Simulation summary

crystal & system & method & remark & distance of closest approach (at 1 eV) [Å] & distance of closest approach (at 10 eV) [Å] & distance of closest approach (at 30 eV) [Å] & distance of closest approach (at 100 eV) [Å] & distance of closest approach (at 300 eV) [Å] & distance of closest approach (at 1000 eV) [Å] \\
\hline
pair of neutral Sr and Ba atoms in vacuum & lowest state identified, atoms colliding head-on, vs. initial relative kinetic energy & scalar-relativistic CCSD(T) & not checked against measurements & 3.396 & 2.048 & 1.676 & 1.299 & 0.982 & 0.706 \\